We ran rVV10 on HfSnS3Te in P3m1 and found that its formation energy from the elements is -0.9 eV per atom.
We ran rVV10 on AlBiCl6 in P312 and found that its formation energy from the elements is -1.4 eV per atom.
When ZnCdSSe in R3m is calculated with DFT-LDA (remark: doubtful: it includes the strain energy of another functional's geometry), the formation energy from the elements is -0.6 eV per atom.
When PtTiTe3S in P3m1 is calculated with HSE06+D3(BJ), the formation energy from the elements is -0.8 eV per atom.
We ran RPA@r²SCAN on RhNaTe2 in R-3m and found that its formation energy from the elements is -0.7 eV per atom.
When Sn2Si3 in C2/m is calculated with hybrid DFT (HSE06) (remark: doubtful: it includes the strain energy of another functional's geometry), the formation energy from the elements is 0.1 eV per atom.
When Cu2NiFe in P4mm is calculated with hybrid DFT (HSE06), the formation energy from the elements is 0.0 eV per atom.
When SnWS2Se2 in R3m is calculated with SCAN+rVV10, the formation energy from the elements is -0.3 eV per atom.
We ran vdW-DF-cx on LuY2La3Sb3As3 in Cm (remark: doubtful: it includes the strain energy of another functional's geometry) and found that its formation energy from the elements is -1.4 eV per atom.
When Sn4Pb2TeSe5 in C2 is calculated with r²SCAN+rVV10 (remark: doubtful: it includes the strain energy of another functional's geometry), the formation energy from the elements is -0.5 eV per atom.
When GaB2As2Sb in Imm2 is calculated with hybrid DFT (HSE06) (remark: doubtful: it includes the strain energy of another functional's geometry), the formation energy from the elements is 0.1 eV per atom.
We ran hybrid DFT (HSE06) on In3Ga2N5 in R3m (remark: doubtful: it includes the strain energy of another functional's geometry) and found that its formation energy from the elements is -0.1 eV per atom.
We ran DFT (r2SCAN) on KBiTi2O6 in P4mm and found that its formation energy from the elements is -2.7 eV per atom.
We ran r²SCAN+rVV10 on tin dioxide (SnO2) in Pnma and found that its formation energy from the elements is -1.8 eV per atom. When SnO2 (tetragonal, P42/mnm) is measured, the formation enthalpy is -581 kJ/mol (293 K).
When ScPtZn in I4mm is calculated with DFT (PBEsol), the formation energy from the elements is -0.9 eV per atom.
We ran DFT (r2SCAN) on BeMgGe2AsP3 in P1 and found that its formation energy from the elements is -0.3 eV per atom.
We ran DFT-LDA on IrNbTaHf in F-43m and found that its formation energy from the elements is -0.5 eV per atom.
We ran DFT (PBEsol) on InAl2BAs4 in P3m1 and found that its formation energy from the elements is -0.1 eV per atom.
We ran PET-OMat-S (machine-learned potential) on Zn2HgCdTe3Se in Cm and found that its formation energy from the elements is -0.4 eV per atom.
When Sc4Y in I4/mmm is calculated with DFT (PBEsol), the formation energy from the elements is 0.1 eV per atom.
When ZnHg2CdS4 in R3m is calculated with SCAN+rVV10 (remark: doubtful: it includes the strain energy of another functional's geometry), the formation energy from the elements is -0.5 eV per atom.
When TaO in Fm-3m is calculated with RPA@r²SCAN, the formation energy from the elements is -1.0 eV per atom.
We ran LAK on Sc3HfSb2C2 in P3m1 and found that its formation energy from the elements is -0.8 eV per atom.
When Pb3Zn2S2Se3 in R3m is calculated with r²SCAN+rVV10, the formation energy from the elements is -0.6 eV per atom.